Simulation summary

bare monoclinic WO₃(001) substrate, ordered monolayer of the thiol C7H8S (R-SH → RS* + H*, R = benzyl, H* on a surface anion), surface density 3.69 molecules per nm², 2 in each cell
functional: rev-vdW-DF2
remark: this kind of calculation missed its lab check; such changes were mostly too negative; protons moved, so the layer isn't quite the equation's product
change in work function on coating (the step in the vacuum level, with no band bending): -2.01 eV

hexagonal La₂O₃ [P3̄m1], Sn_{La} defect, charge -2, spin 1/2, about C1 symmetry, nucleus: O with 1 Sn at 2.31 Å and 3 La at 2.31 to 2.45 Å, 2.31 Å from the atom with the most spin, mean of 2 alike
functional: PBEsol on HSE06 geometries
remark: this charge is never the stable one
isotropic ¹⁷O hyperfine coupling a: -14.9 MHz
axial ¹⁷O hyperfine coupling b (A∥ = a + 2b): -8.57 MHz
quadrupole coupling eQVzz/h of ¹⁷O: -1.75 MHz
net spin on the atom (in its Voronoi cell): 0.076 electrons

SiH2(NHtBu)2 adsorbed on bare MgO(100), coverage 0.71 per nm², intact
functional: rev-vdW-DF2//r2SCAN+rVV10
remark: not checked against measurements
adsorption energy (negative if bound): -1.36 eV

Cu(CH₃N(CH₃)CH₂C(CH₃)O)(dmap) + H₂ product channel of the gas-phase Cu(dmap)2 + H reaction, dmap: 1-dimethylamino-2-propoxide
functional: transition-state theory with Eckart tunneling on r2SCAN-D4//ωB97X-D3(BJ)
remark: not checked against measurements; spin-contaminated
log10 of the rate constant in cm³ molecule⁻¹ s⁻¹ (100 °C, high-pressure limit): -8.7
log10 of the rate constant in cm³ molecule⁻¹ s⁻¹ (200 °C, high-pressure limit): -8.8
log10 of the rate constant in cm³ molecule⁻¹ s⁻¹ (300 °C, high-pressure limit): -9.0
log10 of the rate constant in cm³ molecule⁻¹ s⁻¹ (400 °C, high-pressure limit): -9.2

monoclinic HfO2 [P21/c], Lu on Hf's site next to Lu on Hf's site, net spin 1 μB at charge +1 and 0 μB at charge 0
functional: DD-r2SCAN
mass-weighted displacement ΔQ between the charge states (+1/0): 3.63 amu^½ Å
largest displacement of an atom between the charge states (+1/0): 0.19 Å

silicon oxidation by aqueous H₂O₂ in the cluster approximation (Si-Si bond of Si(SiH₃)(OH)₂-SiH₃), 1 further explicit water, etchant at 1 mol/L, multistep oxidation
functional: PBE0-D3(BJ)/SMD//B3LYP-D4
remark: this method missed its lab check
Gibbs energy of the reactant complex relative to the separated reactants (25 °C): 18.6 kJ/mol
Gibbs energy of the first transition state relative to the separated reactants (Si-O forms and 2 H transfers, 25 °C): 106.3 kJ/mol
Gibbs energy of the intermediate relative to the separated reactants (adduct, 25 °C): 69.9 kJ/mol
Gibbs energy of the second transition state relative to the separated reactants (Si-O forms, Si-Si breaks, O-O breaks and H transfer, 25 °C): 74.2 kJ/mol
Gibbs energy of the product complex relative to the separated reactants (25 °C): -510.6 kJ/mol

otherwise H-covered (0001̄) surface of 4H-SiC, reaction GeH4(g) → GeH3* + H* (dissociative adsorption) at two neighbouring top atoms (bare C and bare C), 0.98 nm² surface cell
functional: HSE06-D3(BJ)//r2SCAN+rVV10
remark: r2SCAN+rVV10 missed its lab check on barriers; a lower path may exist; a spin crossing wasn't calculated; its electronic state is in doubt; the saddle covers only part of the step
activation barrier (from the adsorbed state): 0.10 eV
transition-state energy (relative to the separated reactants): -0.27 eV
reverse barrier: 4.21 eV
overall barrier (largest rise from any state to a later one): 0.10 eV

O₃* → O₂* + O* on Cp-precovered Rh(211) (1.7 Cp/nm²), surface cell area 1.78 nm²
functional: r2SCAN+rVV10//rev-vdW-DF2
remark: not checked against measurements; an adsorbed state may be short-lived; it may split as it lands; the search may have missed a lower arrangement of the layer; the slab's lower magnetic state isn't used
reaction energy (each species adsorbed separately): -3.02 eV